We ran RPBE on the Al-doped (11-23)[1-100] symmetric tilt grain boundary in hcp Ru (number of solute atoms per unit GB area = 1.21 nm⁻²) (remark: the same calculation in r2SCAN missed its lab check) and found that its ΔE_seg of the lowest-energy segregation site vs. the most stable bulk Ru site (negative = favourable) is -0.75 eV.